Task: estimate the HSE06 result for interstitial H next to interstitial H in cubic Y2O3 in Ia-3 (charge +1, spin 1/2, about C1 symmetry, nucleus: O with 4 Y at 2.21 to 2.33 Å, 2.55 Å from the atom with the most spin) (remark: this charge is never the stable one).
Answer: isotropic hyperfine parameter a for ¹⁷O -11.7 MHz, ¹⁷O dipolar hyperfine coupling T (A∥ = a_iso + 2T) -8.65 MHz, ¹⁷O quadrupole coupling constant -0.81 MHz, asymmetry parameter of the electric-field-gradient (EFG) tensor 0.76, Voronoi atomic spin population ρ 0.049 electrons and net s-electron spin within the atom's projector augmented-wave sphere 0.002 electrons

Q: What does HSE06-D3(BJ) on r2SCAN+rVV10 geometries give for monolayer SnSSe on monolayer SnSe2, S-Sn-Se from the bottom, in AbC CbA stacking (sites lettered from the bottom, anions in capitals, strained to a common lattice) (remark: not checked against measurements; sensitive to the layer spacing, which this method didn't relax)?
A: The stacking energy with respect to AbC AcB is 129.74 meV per unit cell.

Q: What does r2SCAN+rVV10 give for one Cd atom on substrate-free graphene with a V6 hole (one C6 ring removed) and one F attached to each of its 6 rim atoms (at the transition state for passing through)?
A: The out-of-plane distance from the center plane of the sheet is 0.36 Å, the QB(Cd) is 1.18 e, the Cd magnetic moment (Hirshfeld) is 0.00 μ_B, the total magnetization is 0.0 μ_B, the minimum Cd–C distance is 2.10 Å and the deformation energy of the sheet is 4.46 eV.

Q: What does DD-RSH-CAM give for the platinum interstitial in GaP?
A: The minimum Pt–P interatomic distance in charge state +2 is 2.32 Å, the minimum Pt–P interatomic distance in charge state +1 is 2.30 Å and the minimum Pt–P interatomic distance in charge state 0 is 2.34 Å.